Simulation summary

* R3m BaTiO3(11-20)/F-43m GaN(110) stack: r²SCAN+rVV10 with HSE06 band edges valence band offset of BaTiO3 with respect to GaN -2.01 eV, conduction band offset of BaTiO3 with respect to GaN -1.35 eV